According to r2SCAN, Ti12(PO4)N12 [I-43m, no. 217] (face: (1 0 0)) has an average surface energy of the equilibrium crystal shape of 1.05 J/m², a flatness of the Wulff construction of 1, an elongation of the Wulff shape of 1 and a 5 nm particle formation energy of -1.896 eV per atom. According to r2SCAN+rVV10, K2MgSiS4 [I-42m, no. 121] has an average surface energy of the equilibrium crystal shape of 0.44 J/m², a percentage of total facet area from the dominant form in the equilibrium morphology of 53 %, a flatness of the Wulff construction of 1, an elongation of the Wulff shape of 2.11, a sphericity of the Wulff shape of 0.87 and a 5 nm particle formation energy of -1.294 eV per atom. According to r2SCAN+rVV10, HfGeSe [P4/nmm, no. 129] has an average surface energy of the equilibrium crystal shape of 0.89 J/m², a percentage of total facet area from the dominant form in the equilibrium morphology of 52 %, a flatness of the Wulff construction of 2.49, an elongation of the Wulff shape of 1, a sphericity of the Wulff shape of 0.80 and a 5 nm particle formation energy of -0.931 eV per atom. According to r2SCAN, silver tantalate [R-3, no. 148] has an average surface energy of the equilibrium crystal shape of 0.61 J/m², a percentage of total facet area from the dominant form in the equilibrium morphology of 30 %, a flatness of the Wulff construction of 1.85, an elongation of the Wulff shape of 1, a sphericity of the Wulff shape of 0.89 and a 5 nm particle formation energy of -2.139 eV per atom. Experiment gives SiO2 (P3221) a mean surface energy of 0.78 J/m² (quartz, powder). According to r2SCAN+rVV10, low quartz (silica) (remark: with most of the surface rearranged) has an average surface energy of the equilibrium crystal shape of 1.38 J/m², a percentage of total facet area from the dominant form in the equilibrium morphology of 99 %, a flatness of the Wulff construction of 1.11, an elongation of the Wulff shape of 1, a sphericity of the Wulff shape of 0.81 and a 5 nm particle formation energy of -2.898 eV per atom. At the r2SCAN level, In3Ti8O4Te8 [P4/mmm, no. 123] shows an average surface energy of the equilibrium crystal shape of 0.23 J/m², a percentage of total facet area from the dominant form in the equilibrium morphology of 68 %, a flatness of the Wulff construction of 5.99, an elongation of the Wulff shape of 1, a sphericity of the Wulff shape of 0.59 and a 5 nm particle formation energy of -1.340 eV per atom. At the r2SCAN level, Zr3Ta6PbSnC7 [P3m1, no. 156] shows an average surface energy of the equilibrium crystal shape of 0.60 J/m², a percentage of total facet area from the dominant form in the equilibrium morphology of 79 %, a flatness of the Wulff construction of 6.98 and a 5 nm particle formation energy of -0.543 eV per atom. According to r2SCAN+rVV10, Cs2LiY3Se6 [P321] has an average surface energy of the equilibrium crystal shape of 0.39 J/m², a percentage of total facet area from the dominant form in the equilibrium morphology of 51 %, a flatness of the Wulff construction of 2.1, an elongation of the Wulff shape of 1, a sphericity of the Wulff shape of 0.81 and a 5 nm particle formation energy of -1.867 eV per atom. According to r2SCAN, RaNb2O6 [Fd-3m, no. 227] has an average surface energy of the equilibrium crystal shape of 0.66 J/m², a percentage of total facet area from the dominant form in the equilibrium morphology of 67 %, a flatness of the Wulff construction of 1, an elongation of the Wulff shape of 1, a sphericity of the Wulff shape of 0.96 and a 5 nm particle formation energy of -2.918 eV per atom. At the r2SCAN level, Na4RuH6 [P4/mnc, no. 128] (face: (0 0 1)) shows an average surface energy of the equilibrium crystal shape of 0.52 J/m², a percentage of total facet area from the dominant form in the equilibrium morphology of 73 %, a flatness of the Wulff construction of 1.06, an elongation of the Wulff shape of 1, a sphericity of the Wulff shape of 0.91 and a 5 nm particle formation energy of -0.279 eV per atom. According to r2SCAN+rVV10, Hf10Ta2Be4CdSi8Te4 [C2/m, no. 12] has an average surface energy of the equilibrium crystal shape of 0.52 J/m², a percentage of total facet area from the dominant form in the equilibrium morphology of 76 %, a flatness of the Wulff construction of 6.93, an elongation of the Wulff shape of 1, a sphericity of the Wulff shape of 0.53 and a 5 nm particle formation energy of -0.583 eV per atom. According to r2SCAN, calcium nitride [P-1, no. 2] (remark: with most of the surface rearranged) has an average surface energy of the equilibrium crystal shape of 0.68 J/m², a percentage of total facet area from the dominant form in the equilibrium morphology of 50 %, a flatness of the Wulff construction of 2.04, an elongation of the Wulff shape of 1.13, a sphericity of the Wulff shape of 0.80 and a 5 nm particle formation energy of -0.787 eV per atom. According to r2SCAN+rVV10, SrPtO3 [Pnma, no. 62] has an average surface energy of the equilibrium crystal shape of 0.98 J/m², a percentage of total facet area from the dominant form in the equilibrium morphology of 57 %, a flatness of the Wulff construction of 1.16, a sphericity of the Wulff shape of 0.81 and a 5 nm particle formation energy of -1.629 eV per atom. At the r2SCAN level, Sm3Ni4Si4I [I-4m2, no. 119] shows an average surface energy of the equilibrium crystal shape of 0.72 J/m², a percentage of total facet area from the dominant form in the equilibrium morphology of 60 %, a flatness of the Wulff construction of 3.41, an elongation of the Wulff shape of 1, a sphericity of the Wulff shape of 0.73 and a 5 nm particle formation energy of -0.759 eV per atom. At the r2SCAN+rVV10 level, LiGeSi2As3 [Pnma, no. 62] shows an average surface energy of the equilibrium crystal shape of 0.45 J/m², a percentage of total facet area from the dominant form in the equilibrium morphology of 48 %, a flatness of the Wulff construction of 1.05, an elongation of the Wulff shape of 2.48, a sphericity of the Wulff shape of 0.81 and a 5 nm particle formation energy of -0.128 eV per atom. According to r2SCAN+rVV10, Cs3Ta18W12Sn2Sb4 [C2/m] has an average surface energy of the equilibrium crystal shape of 0.35 J/m², a percentage of total facet area from the dominant form in the equilibrium morphology of 89 %, a flatness of the Wulff construction of 14.18, an elongation of the Wulff shape of 1.11 and a sphericity of the Wulff shape of 0.35.